Simulation summary

We ran PBE on Al12As13Ga6P3Si2 (space group P31m) (two solute atoms near each other) (remark: doubtful) and found that its M_tot per cell is 0.403 Bohr magnetons and its highest spin moment of any atom is 0.042 Bohr magnetons.
We ran LDA on a neutral Ga vacancy (V_Ga) in Al3GaO6 (space group R3) (simulation box of 40 atoms) and found that its M_tot per cell is 3 Bohr magnetons and its highest spin moment of any atom is 0.421 Bohr magnetons.
When Al substituting for Ge (Al_Ge) (site 4 of 4) in Ge4SSe3 (space group Pm) (Al doping level: 6.25%) is calculated with LDA, the M_tot per cell is 0.997 Bohr magnetons and the highest spin moment of any atom is 0.133 Bohr magnetons.
We ran SCAN on Ag substituting for Cd (Ag_Cd) in brucite-type CdH2O2 (at a (0001) biaxial strain of +1% (ordered structure's axes), site fraction 1/6) and found that its M_tot per cell is 1 Bohr magnetons and its highest spin moment of any atom is 0.494 Bohr magnetons.
When a neutral Ti vacancy (V_Ti) in AlCuTi (space group P3m1) (simulation box of 27 atoms) is calculated with LDA (remark: doubtful: the moment doesn't fit the electron count, so bands are partly filled on this k-mesh), the M_tot per cell is 1.179 Bohr magnetons and the highest spin moment of any atom is 0.197 Bohr magnetons.
We ran r2SCAN on neutral interstitial Se (Se_i) in marcasite-type iron diselenide (space group Pnnm) (simulation box of 24 atoms) (remark: doubtful) and found that its M_tot per cell is 2 Bohr magnetons.
We ran PBE on vanadium substituting for Ti in titanium dioxide (space group Pnma) (substitution level 1/8) and found that its M_tot per cell is 1 Bohr magnetons and its highest spin moment of any atom is 0.851 Bohr magnetons.
We ran PBEsol on a neutral N vacancy (V_N) (site 1 of 2) in β-germanium nitride (simulation box of 28 atoms) (remark: doubtful: the moment doesn't fit the electron count, so bands are partly filled on this k-mesh) and found that its M_tot per cell is 0.519 Bohr magnetons and its highest spin moment of any atom is 0.063 Bohr magnetons.
When neutral interstitial Al (Al_i) in Al4As5Ga (space group Cm) (simulation box of 30 atoms) is calculated with PBE+D3 (remark: doubtful), the M_tot per cell is 0.329 Bohr magnetons and the highest spin moment of any atom is 0.117 Bohr magnetons.
When a neutral As vacancy (V_As) (site 2 of 4) in Al5As7In2 (space group I-4m2) (simulation box of 28 atoms) is calculated with PBEsol (remark: doubtful), the M_tot per cell is 0.466 Bohr magnetons and the highest spin moment of any atom is 0.032 Bohr magnetons.
When Cr substituting for Mn (Cr_Mn) (site 3 of 3) in Cd2Mn3Te5 (space group Cm) (substitution level 1/9) is calculated with r²SCAN+rVV10 (remark: not the ground state), the M_tot per cell is 44 Bohr magnetons and the highest spin moment of any atom is 4.440 Bohr magnetons.
When a neutral Hf vacancy in monoclinic HfO2 (space group P21/c) (24-atom cell) is calculated with RPBE, the M_tot per cell is 4 Bohr magnetons and the highest spin moment of any atom is 0.693 Bohr magnetons.
We ran r2SCAN on N substituting for O (next to 3 Al) in ScIn2AlO6 (space group P-6m2) (1 in 18) and found that its M_tot per cell is 1 Bohr magnetons and its highest spin moment of any atom is 0.649 Bohr magnetons.
When a neutral Zr vacancy (site 2 of 2) in Zr2GeSiO8 (space group Cmm2) (24-atom cell) is calculated with mBJ (remark: doubtful), the M_tot per cell is 4 Bohr magnetons.
When Te substituting for Cl (Te_Cl) in matlockite-type BaClF (space group P4/nmm) (substitution level 1/8) is calculated with r2SCAN, the M_tot per cell is 1.002 Bohr magnetons and the highest spin moment of any atom is 0.455 Bohr magnetons.
We ran PBEsol on N substituting for O (N_O) (3-fold site) in magnesium metavanadate (space group C2/m) (N doping level: 5.56%) and found that its M_tot per cell is 1 Bohr magnetons and its highest spin moment of any atom is 0.522 Bohr magnetons.